Calculated properties

| Compound | Symmetry | Case | Functional | Remark | Result |
|---|---|---|---|---|---|
| Mn3FeCr2O8 | R-3m | - | PBE+U | - | largest local spin magnetic moment μ_spin 4.530 μ_B |
| Ca1 Cu1 O1 S1 | Pmmm, no. 47 | - | MACE-MPA-0 (machine-learned potential) | - | lowest zone-centre optic mode frequency (negative when imaginary) -147.6 1/cm |
| bismuth lead tantalum oxide (BiPb₂TaO₆) | Pmm2, no. 25 | - | r2SCAN | doubtful | hole effective mass mh* harmonically averaged over directions 1.526 m_e |
| ordered ZnS₀.₅Te₀.₅ | P-4m2, no. 115 | ε_biax = -3% in the (001) plane | PBE | - | ε⊥ (normal to the (001) plane) 3.252 % |
| NiAg2Cu4 | I4mm | - | PBEsol | - | N(E) within ~0.2 eV of EF 0.360 states/eV per atom |
| chromium bromide (CrBr₂) | C2/m, no. 12 | - | PBEsol0 | not the ground state | calculated band gap Eg 3.31 eV |
| Li3Cu | Pm-3m | - | PBE | without LO-TO splitting | highest-frequency Γ mode without LO–TO splitting 419 1/cm |
| 21R-SiC | R3m, no. 160 | biaxially strained by +2% in the (0001) plane, cell otherwise fixed | PET-MAD-S 1.6 (machine-learned potential) | - | E(ε) − E(0) 14.00 meV/atom; mean in-plane stress (negative in compression) 10.39 GPa |
| FeTe | P63/mmc | - | PBEsol | - | magnetic moment 0.72 μB per atom |
| Au₄Cu₂Pd₃In₃ intermetallic | P3m1, no. 156 | - | PBE | - | N(E) within ~0.4 eV of EF 0.467 states/eV per atom |
| hafnium tungsten chromium nitride (HfW₂CrN₂) | P4mm, no. 99 | - | LDA | - | N(E) within ~0.2 eV of EF 0.346 states/eV per atom |
| ZnSb2TiS6 | R3 | - | PBEsol | - | calculated density 4.327 g/cm^3; mean distance to the closest neighbouring atom 2.409 angstrom; lattice parameter a 6.577 angstrom; lattice parameter c 16.87 angstrom |
| RuCoNi₂ intermetallic | Cc, no. 9 | -2.4% strain applied along the [100] axis | r2SCAN | - | magnetic moment 1.00 μB per atom |
| Ca4SnAs | I4mm | - | WC | - | N(E) within ~0.2 eV of EF 0.933 states/eV per atom |
| ordered In₀.₄Ga₀.₆P | C2, no. 5 | fixed In₂Ga₃As₅ cell | PBE | doubtful: the gap is so narrow that the bands may be inverted | hole effective mass mh* harmonically averaged over directions 0.051 m_e |
| ordered WS₁.₅Se₀.₅ | P3m1, no. 156 | P = 3 GPa | PBEsol0 | - | calculated min. direct gap 2.634 eV |